Calculated properties

compound & case & theory & remark & stable charge across the gap of amorphous InGaZn4O7 [e] \\
\hline
carbon substituting for oxygen together with added hydrogen near the amorphous HfO$_2$/amorphous InGaZn$_4$O$_7$ interface & depth in a-InGaZn$_4$O$_7$ = 3.7 Å, relative to interface 1 & r²SCAN & one site in one model; shallow levels aren't counted; the passivant doesn't stay bonded at the defect; includes a wider rearrangement of the stack & 5 \\